First-principles data

When the gas-phase reaction MoF → Mo + F is calculated with ωB97M(2)//PBE0-D3(BJ), the bond dissociation enthalpy (BDE) at 298 K is 470.3 kJ mol⁻¹. We ran r2SCAN-D4//PBE0-D3(BJ) on the gas-phase reaction SiH3(OAc) → SiH3 + OAc (remark: not checked against measurements) and found that its bond dissociation enthalpy (BDE) at 298 K is 427.0 kJ mol⁻¹. We ran r2SCAN-D4//PBE0-D3(BJ) on the gas-phase reaction ZnCl2(OH2) → ZnCl2 + H2O (remark: not checked against measurements) and found that its bond dissociation enthalpy (BDE) at 298 K is 57.6 kJ mol⁻¹. We ran CCSD(T)//PBE0-D3(BJ) on the gas-phase reaction SiCl2(NH2)2 → SiCl(NH2)2 + Cl and found that its bond dissociation enthalpy (BDE) at 298 K is 478.2 kJ mol⁻¹. We ran ωB97M(2)//PBE0-D3(BJ) on the gas-phase reaction Rh(acac)(chd) → Rh(chd) + acac (acac: acetylacetonato, chd: 1,3-cyclohexadiene) (remark: not checked against measurements; a structure keeps a stray imaginary mode) and found that its bond dissociation enthalpy (BDE) at 298 K is 467.4 kJ mol⁻¹. When the gas-phase reaction WCl → W + Cl is calculated with PBE0-D3(BJ) (remark: a ground state's spin is unsure), the bond dissociation enthalpy (BDE) at 298 K is 404.4 kJ mol⁻¹ and the entropy of reaction at 298 K and 1 bar is 89 J/(mol K). When the gas-phase reaction GeH2(NMe3) → GeH2 + NMe3 is calculated with ωB97M(2)//PBE0-D3(BJ) (remark: not checked against measurements), the bond dissociation enthalpy (BDE) at 298 K is 122.6 kJ mol⁻¹. We ran r2SCAN-D4//PBE0-D3(BJ) on the gas-phase reaction Hf(MeCp)Cl3 → Hf(MeCp)Cl2 + Cl (remark: not checked against measurements) and found that its bond dissociation enthalpy (BDE) at 298 K is 487.9 kJ mol⁻¹.